PbYCuS3 [Pnma] was studied in r²SCAN+rVV10, where its E$_{form}$ equals -1.32 eV atom⁻¹.